Computed values

| Crystal | Symmetry | Case | Functional | Remark | Result |
|---|---|---|---|---|---|
| NiBiSb | Pmn21 | - | DFT-r2SCAN | - | calculated energy band gap 0.00 eV |
| PuMg4N5 | I4/m, no. 87 | - | DFT-r2SCAN | - | shortest Pu–N distance 2.04 Å; shortest Mg–N distance 2.15 Å |
| Li$_4$Hg$_3$Bi | I4/mmm, #139 | - | DFT-r2SCAN | - | 5d-projected electron count per Hg site in the occupied bands 10; Hg 5d-band center vs. E$_F$ (occupied states) -7.54 eV; 6s-projected electron count per Bi site in the occupied bands 1.8; Bi 6s-band center vs. E$_F$ (occupied states) -10.87 eV; 6p-projected electron count per Bi site in the occupied bands 4.5; Bi 6p-band center vs. E$_F$ (occupied states) -2.23 eV |
| K$_2$Ti$_8$O$_{17}$ | C2/m, #12 | - | r2SCAN shifted to the HSE06 gap | - | direct absorption edge (α = 1 μm⁻¹) 4.58 eV; calculated energy difference ΔE (absorption onset minus band gap) 0.07 eV; direct absorption edge (α = 10 μm⁻¹) 4.87 eV; α at 589 nm (direct transitions only) 0.00 per μm; ideal solar cell efficiency for a 0.5 μm thick absorber with direct absorption only 0.0 % |
| Sr$_2$Rh | Fm$\bar{3}$m, #225 | - | DFT-r2SCAN | - | free-carrier plasma frequency 3.29 eV; Fermi velocity v$_F$ (rms) 3.41 ×10⁵ m/s; interconnect figure of merit ρλ 16.8 ×10⁻¹⁶ Ω m² |
| Sc$_2$CrCo$_3$ | P6$_3$/mmc, #194 | - | DFT-r2SCAN | - | atomic volume 14.5 Å³ per atom |
| Ti$_6$CoS$_2$ | P$\bar{6}$2m, #189 | - | DFT-r2SCAN | - | shear modulus of elasticity 90.6 GPa; Young modulus 228 GPa; lateral contraction ratio ν 0.26; ρ$_{calc}$ 5.27 g cm⁻³; bulk modulus under hydrostatic loading 158 GPa; universal elastic anisotropy index 0.03 |
| In5Al | P4/mmm | - | DFT-r2SCAN | - | 5s-projected electron count per In site in the occupied bands 1.3; In 5s-band center vs. E$_F$ (occupied states) -4.51 eV; 5p-projected electron count per In site in the occupied bands 1.7; In 5p-band center vs. E$_F$ (occupied states) -3.72 eV; 3p-projected electron count per Al site in the occupied bands 1.8; Al 3p-band center vs. E$_F$ (occupied states) -4.04 eV |
| CsLiPbF6 | P312 | - | DFT-r2SCAN | - | energy separation ΔE to the next valence band 0.00 eV |
| BaSF$_6$ | C2, #5 | - | DFT-r2SCAN | - | energy above the hull (EAH) 119 meV/atom; atomization energy per atom 3.85 eV atom⁻¹; ρ$_{calc}$ 3.90 g cm⁻³ |
| KNiIrBr$_6$ | P312, #149 | - | DFT-HSE06 | - | calculated energy band gap 3.13 eV |
| Sr$_2$AgF$_8$ | Immm, #71 | - | DFT-HSE06 | - | largest absolute integrated magnetization in any F atomic sphere 0.48 Bohr magnetons |
| Sn$_2$GeS$_4$ | P2$_1$/c, #14 | - | r2SCAN+rVV10 shifted to the HSE06 gap | - | long-wavelength index of refraction 2.79; high-frequency dielectric constant ε$_∞$ 7.78; refractive index n (λ = 589 nm) 3.08; Δn(λ → ∞) 0.085; birefringence value (Δn) at λ = 589 nm 0.114; direct absorption edge (α = 1 μm⁻¹) 2.54 eV |
| C$_{13}$H$_{14}$N$_2$O$_6$ | P1, #1 | - | r2SCAN+rVV10 | - | mean Bader charge on carbon atoms 0.46 e; mean Bader charge on hydrogen atoms 0.18 e; mean Bader charge on oxygen atoms -1.19 e; mean Bader charge on nitrogen atoms -0.68 e |
| Eu$_2$Zn(BO$_3$)$_2$ | C2/m, #12 | - | DFT-r2SCAN | - | mean Bader charge on europium atoms 1.61 e; mean Bader charge on zinc atoms 1.41 e; mean Bader charge on boron atoms 2.39 e; mean Bader charge on oxygen atoms -1.57 e |
| Pb$_2$AcUS$_6$ | R3, #146 | - | DFT-HSE06 | - | calculated smallest direct gap 2.18 eV |
| Tl$_2$UPuBr$_8$ | P2/m, #10 | - | r2SCAN+U | - | atomic volume 39.8 Å³ per atom |
| Sm3Rh2 | R-3 | - | DFT-r2SCAN | - | shortest Sm–Rh distance 2.85 Å |
| TbMn$_2$Si$_2$ | I4/mmm, #139 | - | DFT-r2SCAN | 4f moments left out | logarithmic volume derivative of the magnetic moment 1.36; bulk modulus under hydrostatic loading 84.2 GPa |
| ScRuRhGa | F-43m | 99Ru Mössbauer spectrum | DFT-r2SCAN | - | Ru isomer shift relative to Ru metal -0.52 mm/s; Ru Mössbauer quadrupole coupling constant e²qQ 0.00 mm/s |
| SrGe | Cmcm, #63 | - | DFT-r2SCAN | - | L* 69; colour parameter a* 2; b* coordinate in CIELAB colour space -5; CIELAB chroma C* 5 |
| SrAuScS$_3$ | P2$_1$/m, #11 | - | DFT-r2SCAN | - | second-order elastic constant C$_{46}$ 12.3 GPa |
| Tl$_2$Cu$_2$Zr$_3$S$_8$ | C2/m, #12 | - | DFT-r2SCAN | - | 6s-projected electron count per Tl site in the occupied bands 1.9; occupied Tl 6s band center relative to the valence band maximum -4.61 eV; 6p-projected electron count per Tl site in the occupied bands 0.9; 3d-projected electron count per Cu site in the occupied bands 9.6; occupied Cu 3d band center relative to the valence band maximum -2.35 eV; 4d-projected electron count per Zr site in the occupied bands 2.7 |
| Ca$_4$MgGa$_3$ | P4/mmm, #123 | - | DFT-r2SCAN | - | ε$_2$^inter(3 eV) 7.0; ε$_2$^inter(5 eV) 3.9 |